DFT results

compound & symmetry & system & functional & remark & result \\
\hline
MnP-type nickel monosilicide (010) surface & - & film 10.2 angstroms in thickness & PBEsol & - & density of states within about 0.2 eV of the Fermi level 0.358 states/eV per atom \\
Ba$_2$TaSnO$_6$ & Fm$\bar{3}$m, No. 225 & - & PBEsol & - & energy of formation -2.64 eV per atom \\
bismuth selenoiodide & Pnma, No. 62 & substitutional tellurium impurity at the iodine site, 1/8 substitution & r²SCAN+rVV10 & - & net spin moment of the cell 1 μB; largest spin moment on one atom 0.430 μB \\
ordered W$_{0.5}$Mo$_{0.5}$O$_2$ & Cm, No. 8 & two-dimensional (2D) nanosheet, 1L & LDA & - & ionization potential 6.74 eV \\
TaMo & Cmmm, No. 65 & - & PBE & - & volume 16.9 Å³ per atom \\
ordered Hf$_{0.5}$Zr$_{0.5}$H$_2$ (010) surface & C2/m, No. 12 & film 5.3 angstroms in thickness & PBEsol & - & density of states within about 0.2 eV of the Fermi level 0.327 states/eV per atom \\
WMo$_2$S$_6$ & - & two-dimensional (2D) nanosheet & PBEsol & - & lattice constant a 5.443 Å; height between the outermost atoms 3.124 Å \\
IrCo$_2$ & Immm, No. 71 & with +4.5% equibiaxial strain applied parallel to (010) & PBE & - & lattice constant a 2.745 Å; lattice constant b 3.423 Å; lattice constant c 7.997 Å \\
BiTaSe$_4$ & - & two-dimensional (2D) nanosheet & HSEsol & doubtful: the step to a band edge, which was taken from another method's bands, may not hold here & work function 5.50 eV \\
ordered Hf$_{0.5}$Ti$_{0.5}$N (110) surface & P4/mmm, No. 123 & film 4.4 angstroms in thickness & PBEsol & - & work function 2.69 eV \\
ordered ZnS$_{0.5}$Se$_{0.5}$ (11$\bar{2}$0) surface & R3m, No. 160 & film 3.9 angstroms in thickness & PBE & - & calculated band gap 2.61 eV \\
ordered Hf$_{0.25}$Zr$_{0.75}$N & R$\bar{3}$m, No. 166 & neutral hafnium vacancy, calculated in a cell of 32 atoms & PBEsol & - & density of states within about 0.4 eV of the Fermi level 0.284 states/eV per atom \\